Computed values

Task: estimate the DD-PBE0 on HSE06 geometries result for W on Hf's site next to a vacancy of O in monoclinic HfO2 (P21/c) (charge 0, spin 1, on the O site with 4 Hf at a mean 2.20 Å, about C1 symmetry, nucleus: W with 6 O at 2.06 to 2.19 Å, part of the defect and with the most spin) (remark: transition-metal guests' couplings missed their lab check; much of the isotropic part may be the PAW potential's error; the PAW potential made test molecules' isotropic parts too large; the orbital term is left out, and may be large; the isotropic part lacks core polarization).
Answer: ¹⁸³W Fermi contact coupling a_iso -164 MHz